Calculated properties

| formula | space group | system | theory | result |
|---|---|---|---|---|
| FeCoSi | #62 | Ir_Co, x_Ir = 12.5% | rev-vdW-DF2 | density of electronic states g(E) within roughly 0.4 eV on either side of the Fermi level 1.140 states/eV per atom; spin polarization near EF -16.76 %; total spin moment per cell 5.434 μ_B; highest spin magnetic moment among all atomic sites 1.246 μ_B |
| Sn₄Ge₃Si₃ | #44 | - | BLYP | density of electronic states g(E) within roughly 0.4 eV on either side of the Fermi level 0.084 states/eV per atom |
| ZrNi₅Al₄ | #123 | V_Ni⁰ (site 2 of 3), supercell size: 40 atoms | TM | density of electronic states g(E) within roughly 0.4 eV on either side of the Fermi level 0.589 states/eV per atom |
| TaWS4 | Pmmn | - | TM | density of electronic states g(E) within roughly 0.4 eV on either side of the Fermi level 0.428 states/eV per atom |